Computed values

Formula & Case & Method & Remark & Shift in O 1s binding energy from O bonded to C in gaseous hexacarbonylmolybdenum [eV] \\
\hline
fluorinated (001) surface of monoclinic HfO2 with a bridging F coverage of 7.6 nm⁻² & O atom (bonded to C; one of 4 alike) of intact adsorbed Mo(CO)6, 0.95 nm⁻² coverage & PBEsol ΔSCF on r2SCAN+rVV10 geometries & not checked against measurements; one of several forms of this termination; the surface is metastable, as it has a lower form & 0.04 \\